Calculated properties

## V2CSb in P63/mmc, #194, +3% (0001) biaxial strain
r²SCAN results
average volume per atom: 14 Å³ per atom

## Nb2Co3Si in P63/mmc, #194
HSE12s results
average volume per atom: 12 Å³ per atom

## Y2BiTe in Fd-3m, #227
r²SCAN results
crystal density: 7.003 g/cm^3
nearest-neighbor distance averaged over all atoms: 3.117 Å
lattice constant a: 12.50 Å

## Nb10Pb7 in P-31m, #162
SCAN+rVV10 results
formation energy from the elements: 0.1 eV atom⁻¹